crystal & case & theory & remark & result \\
\hline
gas-phase reaction HfF2(OH)2 → HfF2(OH) + OH & - & r2SCAN-D4//PBE0-D3(BJ) & not checked against measurements & bond dissociation enthalpy at 298 K 536.4 kJ/mol \\
(0001) facet of hexagonal wurtzite ZnO hydroxylated to 5.6 bridging OH sites per nm² & band of the O-H stretch of OH bonded to three Zn (6 modes per cell), cell area 1.1 nm² & r2SCAN+rVV10 & the slab has an unscreened polarization field & mean length of the stretching bonds 0.961 Å; Cartesian force constant between the bond's two atoms (along the bond) 50.1 eV/Å² \\
AB-type thermal ALD cycle for Ir on Ir(211) (A = Ir(C5H5)(CO)2, B = H2O) & doses: 10 Pa for 2 s then 100 Pa for 10 s, with 5 s purges & a mean-field microkinetic model on rev-vdW-DF2 (worse than guessing on published processes) & this model missed its lab check; every site acts as a step edge in the model; the precursor already loosens a ligand as it lands; the model has no sink for the precursor's carbon, so any that stays limits growth; no sign that the precursor is stable; rests on which adsorbates are assumed to crowd each other; the precursor may go on decomposing, so the real window may end far lower; the film may be impure & highest temperature of the ALD window (scanned from 50 to 400 °C) 400 °C \\
bare monoclinic HfO2(001) substrate & ordered monolayer of the amine C4H11N (R-NH2 → RNH2*, R = butyl), packing density 3.79 molecules/nm², 1 per supercell & rev-vdW-DF2 & not checked against measurements & reaction energy per molecule (from the uncoated surface and the gas, negative if favourable) -1.82 eV; reaction energy per area (from the uncoated surface and the gas, negative if favourable) -6.9 eV/nm² \\
(101) surface of α-cristobalite SiO2 with a single-silanol density of 4.9 nm⁻² & etch step (*O)SiF3 + CF4(g) → *OCF3 + SiF4(g) (CF4 breaking the last Si-O back bond; once the site has reacted with 2 HF), 1.63 nm² surface cell & r2SCAN+rVV10 & this method missed its lab check on barriers & activation barrier (from the adsorbed state) 2.93 eV; transition-state energy (relative to the separated reactants) 2.68 eV; reverse barrier (from the adsorbed products) 2.93 eV; overall barrier (largest rise from any state to a later one, desorption included) 2.93 eV \\
gas-phase dissociative ionization e⁻ + AsHMe → AsMe + H⁺ + 2 e⁻ & - & CCSD(T)//ωB97X-D3(BJ) & not checked against measurements & thermochemical threshold energy at 0 K 16.46 eV \\
bare α-Al2O3(0001) & recoil ejection of O from the surface, kick 25° from the outward normal at a random open azimuth to the O atom, which has 3 O-Al bonds to the surface and lies 0.14 Å below the highest atom, 1.37 nm² cell at 0 K & r2SCAN molecular dynamics & not checked against measurements & threshold recoil energy 13.7 eV; ratio of the threshold recoil energy to the frozen-atom removal energy 1.46 \\
amorphous SiO2 on amorphous InGaZnO4 (model 2) & In atom (bonded to 5 O at 2.09 to 2.29 Å; 3.7 Å from the defect's centre; 0.4 Å into the amorphous InGaZnO4 from the interface) at an O vacancy with added H (charge +1; 2.8 Å into the amorphous SiO2 from the interface) in a stack & HSE06 & one small model of the interface; atoms move off their sites & intrinsic-atomic-orbital (IAO) charge of In (ground state) 1.28 e \\